interstitial H near the interface of amorphous Al2O3 on ZnO(11-20), 2.3 Å into the ZnO from interface 1, bonded to 1 O at charge +1, bonded to 2 Zn at charge -1
functional: HSE06
remark: one site in one model; one charge is only metastable; this method missed its lab check
thermodynamic charge-state transition energy (+1/0) from the valence band top of ZnO: 5.27 eV
trap level (+1/0) below EC of ZnO: -2.75 eV
defect level (+1/0) above EV of a-Al2O3: 5.01 eV
separation between the amorphous Al2O3 conduction-band edge and the +1/0 trap level, EC − Et: 0.43 eV
thermodynamic charge-state transition energy (+1/-1) from the valence band top of ZnO: 3.40 eV
trap level (+1/-1) below EC of ZnO: -0.88 eV